Simulation summary

At the TPSS level, cubic O6Pb2ScTa shows a V/N of 13.6 A^3/atom.